First-principles data

r2SCAN ΔSCF on r2SCAN+rVV10 geometries gives a surface Hf atom (bonded to 4 O, and to O of the adsorbate; 0.9 Å below the adsorbate-free surface's top heavy atom) beside intact adsorbed iPrOH on clean (001)-oriented monoclinic HfO2 surface (coverage 0.95 per nm²) (remark: its lab check passed, but had no case like this; the surface is metastable, as it has a lower form; its calibration, in a metal, may not carry over; at best metastable, as a reacted form is lower; a bond of the surface opens; less sure for a transition metal in a compound) an EB(Hf 4f7/2) (adsorbate-free surface E_vac = 0, calibrated to one experimental line) of 22.37 eV.

harmonic transition-state theory on RPBE//rev-vdW-DF2 predicts that SiH4* dissociation into SiH3* + H* on the Mo(110) surface at an acac coverage of 2.3 nm⁻² (1.75 nm² cell, acac: acetylacetonate) (remark: an adsorbed state may be short-lived; it may split as it lands; the layer has a lower arrangement that the search missed; no saddle, as the path falls straight to the products) has a log10 k_fwd (s⁻¹) at 200 °C of 12.6, a log10 k_fwd (s⁻¹) at 300 °C of 12.7 and a log10 k_fwd (s⁻¹) at 400 °C of 12.7.

LC-ωPBE-D3(BJ)/SMD//B3LYP-D4 predicts that aqueous Si-Si bond cleavage of Si(OH)2-Si by F⁻ plus NH4⁺, ten-atom silicon cage capped with H, edge site, as on the (100) face (cluster model) (3 further explicit waters, etchant at 1 mol/L, its parts already together, associative path) (remark: this method missed its lab check) has a free energy of the pre-reaction complex with respect to the isolated reactants at 25 °C of 8.4 kJ/mol, a Gibbs free energy change at 25 °C from the separated reactants to transition state 1 (Si-F bond-forming step) of 39.4 kJ/mol, a Gibbs free energy at 25 °C of adduct intermediate Int1 referenced to the infinitely separated reactants of 33.2 kJ/mol, a relative Gibbs energy of TS2 (Si-Si cleavage, 25 °C, separated reactants = 0) of 51.2 kJ/mol, a Gibbs free energy change at 25 °C from the separated reactants to the second intermediate, with the bond broken and a new group bonded to the central atom of 39.0 kJ/mol and a TS3 free energy referenced to the free reactants (H transfer, 25 °C) of 45.6 kJ/mol.

DD-PBE0 on HSE06 geometries gives Si on Zr's site next to Ti on Zr's site in monoclinic ZrO2 in P21/c (charge +1, spin 1/2, about C1 symmetry) (remark: a lower, rearranged state exists) a total spin population on the O atoms of 1.02 electrons, a total spin population on the Si atoms of 0.00 electrons, a total spin population on the Ti atoms of 0.00 electrons and a total spin population on the Zr atoms of -0.02 electrons.

r2SCAN meta-GGA predicts that an H atom (of a hydroxyl; nearest O at 1.008 and 1.56 Å; its O has Ga at 1.92 Å (which has 4 O), Zn at 2.05 Å (3 O), Zn at 2.28 Å (5 O)) at interstitial H (charge -1; as a hydroxyl; nearest metals Ga at 2.3 Å, Zn at 2.4 Å, Ga at 2.5 Å, Ga at 2.5 Å and Zn at 2.7 Å) in a-GaZnO (Ga:Zn = 2:1) (remark: such values missed their lab check, which had only other elements; a learned potential made the glass; metals trap two of the electrons; includes a lasting rearrangement of the glass) has a quadrupolar coupling C_Q(²H) of 0.170 MHz and a η (EFG) of 0.12.

r2SCAN ΔSCF on r2SCAN+rVV10 geometries gives an O atom (in C6H18N3O3Ti; bonded to H and O; donating an H bond to O) of the adsorbed product of the step O-Ti(NMe2)3* + O3 → O-Ti(NMe2)2(NMeCH2-OOOH)* (earlier: Ti(NMe2)4 binds at O-H and loses NMe2 as HNMe2) on hydroxylated (001) surface of anatase TiO2 with 4.7 terminal OH groups per nm² (coverage 0.78 per nm²) (remark: not checked against measurements; the real surface's full reconstruction is left out; the product may have lower forms) a ΔBE_initial(O 1s) vs O bonded to O in gas-phase O3 of -0.75 eV.

HSE06 + transition-state theory with a kT/h prefactor gives a regular O atom near the interface of Al2O3 on As-terminated In0.5Ga0.5As(001) (1.0 Å into the amorphous Al2O3 from interface 1, the upper As-terminated (001) face of In0.5Ga0.5As against Al2O3, total charge +1, reaction: H in a bond of the channel → H on the interface's O) (remark: one path at one site in one model; not checked against measurements) a base-10 logarithm of the zero-point-corrected forward rate in s⁻¹ at 125 °C of 4.9, a base-10 logarithm of the zero-point-corrected forward rate in s⁻¹ at 400 °C of 8.4, a log10 of the ZPE-corrected reverse rate constant in s⁻¹ at 125 °C of 8.7 and a log10 of the ZPE-corrected reverse rate constant in s⁻¹ at 400 °C of 10.7.

GGA-PBEsol gives C at the Σ3(111)[1-10] coherent twin boundary in fcc Ir (1.3 solute atoms per nm²) (remark: the same calculation in r2SCAN missed its lab check; the solute's site lies off the boundary plane) a segregation energy at the most stable site, relative to the most stable site in bulk Ir (negative = bound) of 0.01 eV.

rev-vdW-DF2 gives the band of the O-H stretch of OH bonded to Hf (the lower in wavenumber of 2 such; one mode per cell) at the reacting site after the step Hf-O-H* + SiH(NMe2)3 → Hf-O-SiH(NMe2)2* + HNMe2 (earlier: HfCl4 binds at O-H and loses Cl as HCl, then H2O replaces the grafted group's Cl with OH, releasing HCl (three times)) on Q³ α-cristobalite SiO2(101) surface (4.9 SiOH nm⁻²) (1.6 nm² cell) (remark: not checked against measurements; the product may have lower forms) a surface-normal component of the infrared intensity per cell of 6.5 km/mol.

optB88-vdW on rev-vdW-DF2 geometries gives an ordered monolayer of the sulfonic acid C12H26O3S (R-SO3H → RSO3* + H*, R = dodecyl, H* on a surface anion) on clean AlN(10-10) (3.24 molecules per nm², 1 per cell) (remark: not checked against measurements) a reaction energy per molecule relative to the uncoated surface and gas-phase molecules (negative = favorable) of -6.39 eV.

PBEsol ΔSCF on r2SCAN+rVV10 geometries gives a Ga atom (in CH4GaO; bonded to O and C, and to 2 O of the surface) of the adsorbed product of the step O-GaMe2* + H2O → O-GaMe(OH)* + CH4 (earlier: GaMe3 binds at O-H and loses Me as CH4) on hydroxylated rutile SnO2(110), with 4.7 terminal OH and 4.7 bridging OH per nm² (coverage 0.78 per nm²) (remark: its lab check passed, but had no case like this; its calibration, in a metal, may not carry over; the product may have lower forms) an EB(Ga 2p3/2) (adsorbate-free surface E_vac = 0, calibrated to one experimental line) of 1122.65 eV.

r2SCAN molecular dynamics gives one impact of a neutral 15 eV Ar atom on bare Si0.5Ge0.5(100), with buckled dimers (p(2×2)) (incident along the normal, aimed at a point 0.1 Å from the highest Si atom, on a line that passes 0.10 Å from Si 0.9 Å below the top and 1.97 Å from Ge 3.1 Å below the top, slab at 0 K) (remark: one trajectory, not a mean) a final Ek(remaining atoms) at t = 508 fs of 4.80 eV, a final potential energy gain after 508 fs of 5.23 eV and an E_diss (damping into the surrounding solid, end of the 508 fs run) of 3.08 eV.